Calculated properties

dissociation of adsorbed CH3CC into adsorbed CH2CC and H on the Al/Ru-terminated RuAl(110) surface by optB88-vdW//rev-vdW-DF2 (remark: not checked against measurements) -> reaction energy at infinite separation of the adsorbed species 0.20 eV
the aqueous cleavage of the Sn-N bond of SnF3-NHSn(OH)3 (a cluster model of the oxidised surface of a nitride of Sn) by HF2⁻, 3 further explicit waters, etchant at 1 mol/L, an alternative to the lowest path found, a path on which the metal first binds the new group by ωB97M-V/C-PCM//B3LYP-D4 (remark: this method missed its lab check; the metal has fewer neighbors than in many solids, so may react far more easily than its film; the metal may hold too few waters; ωB97M-V's barriers on metals are below measured ones; forms with a further bridge, which can be much lower, were left out) -> Gibbs free energy barrier at 25 °C (largest rise from the reactants or any preceding minimum) 119.5 kJ/mol
O_i in low-density a-InGaZnO4 (ρ = 4.75 g/cm³), at a site where it rests at charge 0 as a peroxide ion, with O bonded to Ga at 1.90 Å, In at 2.28 Å, and O bonded to Zn at 2.15 Å, In at 2.25 Å, In at 2.26 Å by HISS (remark: a learned potential made the glass; not checked against measurements, and a related check on crystals missed; a single hole may be bound too weakly; one site in one model; includes a lasting rearrangement of the glass; a lower form of another sort isn't counted) -> charge-state transition level (0/-1) under the CBM 0.88 eV, charge-state transition level (-1/-2) under the CBM 2.30 eV, charge-state transition level (-1/-2) referenced to the VBM 1.16 eV
aluminum nitride (AlN), chromium dopant on an aluminum site, charge -1, spin 2, about C3v symmetry, nucleus: N with 4 Al at 1.87 to 1.90 Å, 4.8 Å from the atom with the most spin, mean of 6 alike by r2SCAN on HSE06 geometries -> ¹⁴N nuclear quadrupole coupling constant -0.32 MHz, net unpaired spin inside the atomic Voronoi polyhedron 0.004 electrons
amorphous InGaO_x (In/Ga = 1/5), O atom (bonded to 3 In and 1 Ga at 2.06 to 2.26 Å), defect-free, quenched sample 8 by LAK on r2SCAN geometries (remark: such values missed their lab check; a learned potential made the glass; the sign means little, as η is near 1) -> C_Q(¹⁷O) 1.96 MHz
isolated W atom adsorbed at the B-type ledge of Os(0001) (triangular microfacet geometry) by transition-state theory on RPBE with r2SCAN+rVV10's prefactor (remark: the same calculation in r2SCAN+rVV10 missed its lab check on barriers; the prefactor is assumed, and may be tenfold off) -> exchange rate per path for step descent at 25 °C 6.5e-05 s⁻¹, exchange rate per path for step descent at 100 °C 0.14 s⁻¹, exchange rate per path for step descent at 250 °C 900 s⁻¹, exchange rate per path for step descent at 400 °C 110000 s⁻¹
Ga2O3 with an amorphous structure, O atom (bonded to 3 Ga; 3.83 Å from the defect) at an O vacancy holding two H (charge +2; as one H on metal and a hydroxyl; the missing O was bonded to 3 Ga; nearest metals Ga at 1.8 Å, Ga at 1.9 Å, Ga at 2.3 Å, Ga at 3.0 Å and Ga at 3.7 Å) by HSE06 on r2SCAN geometries (remark: such values missed their lab check; a learned potential made the glass) -> C_Q(¹⁷O) 5.89 MHz
the reaction Ru(C2H5)Cp(CO)2* → Ru(C2H5)Cp(CO)* + CO* on Ru(10-15) precovered with 8.9 NH per nm², 1.69 nm² cell by harmonic transition-state theory on r2SCAN+rVV10//rev-vdW-DF2 (remark: the same calculation in rev-vdW-DF2 missed its lab check on clean surfaces' barriers; may be too fast, as any rise to the separated fragments isn't counted) -> log₁₀ of the forward rate constant k_f (s⁻¹) at 200 °C 7.7, log₁₀ of the forward rate constant k_f (s⁻¹) at 300 °C 8.8, log₁₀ of the forward rate constant k_f (s⁻¹) at 400 °C 9.5, decadic logarithm of the reactive sticking coefficient at 300 °C in the absence of blocking by the layer 0.0
quartz (silica) [P3_221, #154], gallium-lithium pair (Ga_{Si}–Li_{i}), charge +1, spin 1/2, about C1 symmetry, nucleus: O with 2 Si at 1.59 to 1.64 Å, 2.54 Å from the atom with the most spin by HSE (remark: HSE06, which gave the structure, may spread the hole too far) -> p contribution to the site's PAW-sphere spin magnetisation 0.054 electrons
(001) facet of monoclinic HfO2 hydroxylated to 7.6 bridging OH sites per nm², band of the O-H stretch of hydrogen-bonded OH bonded to two Hf (3 modes per cell) at the reacting site before the step O-H* + MoO2Cl2 → O-MoO2Cl* + HCl, 1.1 nm² cell by GGA-PBEsol (remark: not checked against measurements) -> IR band intensity per simulation cell (electric field along the surface normal) 7.7 km/mol
diamond (carbon), boron-germanium pair (B_{C}–Ge_{C}), charge 0, spin 1/2, about C3v symmetry, nucleus: B with 3 C at 1.54 Å and 1 Ge at 1.86 Å, part of the defect and with the most spin by r2SCAN on HSE06 geometries -> C_Q(¹¹B) 1.96 MHz, net unpaired spin inside the atomic Voronoi polyhedron 0.272 electrons
shorted metal-ferroelectric-metal structure of Pca2_1 HfO2(111) with Ru(0001) as top and bottom electrodes, 6 cation planes thick, hcp Ru strained to fit the film, abrupt single-domain model, polarization counted from cubic fluorite, with 1/2 N added for each outermost cation at its top interface, polarized away from the top interface, at the interface that the polarization points toward by r2SCAN+rVV10 (remark: not checked against measurements) -> interfacial O–Ru contact density (O in the film, Ru in the electrode) 6.7 per nm², length of the shortest contact between oxygen in the film and ruthenium in the electrode 2.05 Å, mean contact distance between the film's oxygen and the electrode's ruthenium atoms 2.10 Å, interfacial Hf–Ru contact density (Hf in the film, Ru in the electrode) 31.2 per nm², length of the shortest contact between hafnium in the film and ruthenium in the electrode 2.98 Å, mean contact distance between the film's hafnium and the electrode's ruthenium atoms 3.36 Å
diamond cubic Si [Fd-3m], Bi on Si's site next to Zn on Si's site, in its lowest form at each charge by r²SCAN -> P_min (q = 0), lowest principal value of the elastic dipole tensor P_ij (P > 0 for expansion) 5.5 eV, P_2 (q = 0), elastic dipole tensor eigenvalue with P_1 ≤ P_2 ≤ P_3 (positive for expansion) 11.4 eV, maximum eigenvalue of the elastic dipole tensor P_ij for q = 0 (positive = expansive) 12.8 eV
amorphous-phase GeO2, one N2 molecule, at one cell's bottleneck, in a ring of 8 Ge and 8 O atoms, centred 1.38 Å from the nearest atom of the undisturbed glass, closest contact N to O 2.63 Å by r2SCAN on r2SCAN+rVV10 geometries (remark: not checked against measurements; a learned potential made the glass; bonds of the glass change) -> permeation energy barrier ΔE_perm (top of the easiest pathway through the glass, with the free gas as zero) 1.61 eV, diffusion barrier (highest point on the lowest-barrier path through the glass, relative to the lowest-energy site) 1.72 eV
bare GaAs (110) substrate, O atom (bonded to O, and to As of the surface) of intact adsorbed O2, coverage 0.74 per nm² by r2SCAN ΔSCF on r2SCAN+rVV10 geometries (remark: not checked against measurements; a bond of the surface opens; less sure, as electrons probably drifted into a level that the hole pulls down) -> O 1s core-level shift with respect to O bound to 2 H atoms in gaseous H2O -3.21 eV, electronic relaxation part of the oxygen 1s XPS shift, referenced to O attached to 2 H in H2O vapour -5.23 eV
the gas-phase protolysis ScCp2Cl + HBr → ScCp2Br + HCl by ωB97X-D3(BJ) -> new Sc–Br bond length in the first product 2.52 Å, Mayer bond index for the Sc-Br bond formed in the first product 0.96, partial atomic charge (Hirshfeld) on Sc in product 1 0.42 e, newly formed H–Cl bond distance in product 2 1.28 Å, Mayer bond order of the second product's new hydrogen–chlorine bond 0.99